Calculated properties

According to r²SCAN+rVV10, (Ga, Mo) co-doped anatase TiO2 (2 Ga_Ti + 1 Mo_Ti in 16 f.u.) (lowest-energy arrangement identified, zero stress, space group P-4m2) (remark: not checked against measurements) has a shortest lattice constant of 3.769 Å, a middle lattice constant of 3.769 Å, a longest lattice constant of 9.612 Å, a volume per formula unit of 34.14 Å³ and a largest displacement from an ideal site of 0.09 Å.